Compound & Space group & Case & Theory & Remark & Result & experiment \\
\hline
KAuThTe3 & Cmcm & 197Au Mössbauer spectrum & r²SCAN+rVV10 & - & quadrupole splitting (Au) -0.49 mm/s; field gradient Vzz (Au) -4.51 ×10²¹ V/m²; field gradient's asymmetry (Au) 0.30 & - \\
MgVRhIr & P4mm & - & DFT-r2SCAN & - & field gradient Vzz (Ir) 15.0 ×10²¹ V/m²; field gradient's asymmetry (Ir) 0.00 & - \\
MgZr$_3$NiIr$_2$Al$_2$ & Amm2 & 193Ir Mössbauer spectrum & DFT-r2SCAN & - & quadrupole splitting (Ir) 5.89 mm/s; field gradient Vzz (Ir) 37.8 ×10²¹ V/m²; field gradient's asymmetry (Ir) 0.26 & - \\
ML BiOBr/In(001) interface & - & - & r²SCAN+rVV10 with HSE06 band edges & this method failed a lab check: a barrier's change between two contacts, against spectra & electron barrier -0.456 eV & - \\
MgCoFeO$_4$ & P4$_1$22 & - & r²SCAN+U & - & distance to the next valence band of its spin 0.00 eV & - \\
BaMg$_2$P$_2$ & P$\bar{3}$m1 & C$_{\mathrm{P}}$ center, in the growth that favours it most & r²SCAN+rVV10 with HSE06 band edges & - & formation energy with Fermi level at valence band top (charge +3) 2.35 eV & - \\
Y4Se7S & P1 & - & r²SCAN shifted to the HSE06 gap & - & direct absorption at 589 nm 49 per μm & - \\
LaCoIrSn$_2$ & P4/nmm & 193Ir Mössbauer spectrum & DFT-r2SCAN & - & quadrupole splitting (Ir) 0.58 mm/s; field gradient Vzz (Ir) 3.37 ×10²¹ V/m²; field gradient's asymmetry (Ir) 0.86 & - \\
La2AuIn2 & C2/m & 197Au Mössbauer spectrum & DFT-r2SCAN & - & quadrupole splitting (Au) 1.84 mm/s; field gradient Vzz (Au) 17.2 ×10²¹ V/m²; field gradient's asymmetry (Au) 0.23 & - \\
spinel CuRh$_2$S$_4$ & Fd$\bar{3}$m & - & DFT-r2SCAN & - & lowest plasmon 21.17 eV & - \\
LaMgAu2Ga2 & P-3m1 & 197Au Mössbauer parameters & DFT-r2SCAN & - & quadrupole splitting (Au) 1.55 mm/s; field gradient Vzz (Au) 14.6 ×10²¹ V/m²; field gradient's asymmetry (Au) 0.00 & - \\
CuZnW$_2$O$_8$ & P1 & - & DFT-r2SCAN & - & rms displacement along one axis at 0 K (Cu) 0.041 Å; rms displacement along one axis at 0 K (Zn) 0.043 Å; rms displacement along one axis at 0 K (W) 0.027 Å; rms displacement along one axis at 0 K (O) 0.054 Å & - \\
Mn(SO4)2 & P-1 & - & r²SCAN+U+rVV10 & - & elastic constant (C11) 139 GPa; elastic constant (C12) 31.5 GPa; elastic constant (C13) 13.3 GPa; elastic constant (C22) 170 GPa; elastic constant (C23) 18.0 GPa; elastic constant (C33) 33.9 GPa & - \\
SiO$_2$/BaIn interface & - & - & DFT-r2SCAN & a learned potential made the glass; the effective work function missed its lab check & unrelaxed work of separation 1.873 J/m² & - \\
chalcopyrite CuInS2 & I-42d & - & MS2 & - & calculated least direct gap 0.19 eV & band gap = 1.5 eV (chalcopyrite) \\
Mg$_3$NiIr$_2$ & Cmmm & - & DFT-r2SCAN & - & quadrupole coupling size (Ir) 78.6 MHz; highest NQR line (Ir) 39.5 MHz & - \\
Ba$_3$CaTi$_2$O$_8$ & P$\bar{3}$m1 & electrons & HSE06+SOC & - & Seebeck coefficient at 300 K (doping 1e+18 per cm³) -406 μV/K; Seebeck coefficient at 300 K (doping 1e+19 per cm³) -215 μV/K; Seebeck coefficient at 300 K (doping 1e+20 per cm³) -66 μV/K; Seebeck coefficient at 300 K (doping 1e+21 per cm³) -55 μV/K & - \\
TiNb6V & Cmmm & - & DFT-r2SCAN & - & mean spins by Hirshfeld partitioning (V) 1.57 μB & - \\
Sr$_2$RhIr$_2$ & Immm & - & DFT-r2SCAN & - & field gradient Vzz (Ir) -15.2 ×10²¹ V/m²; field gradient's asymmetry (Ir) 0.13; quadrupole coupling size (Ir) 299 MHz; highest NQR line (Ir) 150 MHz & - \\
CsCeAuS$_3$ & P2$_1$/m & 197Au Mössbauer spectrum & r²SCAN+rVV10 & - & quadrupole splitting (Au) -2.95 mm/s; field gradient Vzz (Au) -27.3 ×10²¹ V/m²; field gradient's asymmetry (Au) 0.32 & - \\
YCu$_7$O$_{12}$ & Im$\bar{3}$ & at 300 K & DFT-r2SCAN & - & frequency below which heat is carried (50%) 66 cm-1; frequency below which heat is carried (90%) 208 cm-1 & - \\
AsTeSe$_3$ & P2$_1$/m & - & HSE06+SOC & - & undoped Seebeck coefficient with scattering by density of states (300 K) -1 μV/K; undoped Seebeck coefficient with scattering by density of states (600 K) 2 μV/K; undoped Seebeck coefficient with scattering by density of states (900 K) 6 μV/K & - \\
Ba2MgCu2 & R-3m & - & r²SCAN+rVV10 & - & resistivity times mean free path along worst axis 31.7 ×10⁻¹⁶ Ω m² & - \\
Hf$_3$Ir$_2$PdAl$_3$ & P$\bar{6}$2m & - & DFT-r2SCAN & - & field gradient Vzz (Hf) 18.7 ×10²¹ V/m²; quadrupole coupling size (Hf) 1524 MHz; highest NQR line (Hf) 327 MHz; field gradient Vzz (Ir) 45.5 ×10²¹ V/m²; field gradient's asymmetry (Ir) 0.00 & - \\
Ba$_2$CaPd$_3$O$_6$ & Fmmm & at 300 K & DFT-r2SCAN & - & four phonon percent of heat carrying phonons scattering 13; tunnelling percent of conductivity 21 & - \\
Cu$_2$CdSiTe$_2$Se$_2$ & Fmm2 & V$_{\mathrm{Se}}$ center & DD-RSH-CAM & - & transition level above valence band (+2/0) 0.10 eV; transition level below conduction band (+2/0) 1.36 eV & - \\
SrFeIrAs$_2$ & I$\bar{4}$m2 & 193Ir Mössbauer spectrum & DFT-r2SCAN & - & quadrupole splitting (Ir) 1.41 mm/s; field gradient Vzz (Ir) 9.11 ×10²¹ V/m²; field gradient's asymmetry (Ir) 0.11 & - \\
HgCd(SeCN)$_4$ & I$\bar{4}$ & - & DFT-r2SCAN & - & field gradient Vzz (C) -3.85 ×10²¹ V/m² & - \\
MgIrZnSi & P$\bar{6}$m2 & - & DFT-r2SCAN & - & daylight through a 10 nm film 30 % & - \\
Pu$_2$(CN$_2$)N$_2$ & P$\bar{3}$m1 & - & DFT-r2SCAN & - & nearest neighbours (C–N) 1.23 Å; nearest neighbours (Pu–N) 2.24 Å & - \\
NiAs(10$\bar{1}$0) [P6$_3$/mmc]/GeO$_2$(10$\bar{1}$1) [P3$_1$21] junction & - & - & r²SCAN+rVV10 & - & interface dipole -0.44 eV & - \\
Sr2RhTiO6 & C2/m & - & DFT-r2SCAN & - & Curie temperature 222 K; mean field temperature 315 K; Curie Weiss temperature 315 K; spin wave stiffness 459 meV Å²; exchange stiffness 1.5 pJ/m & - \\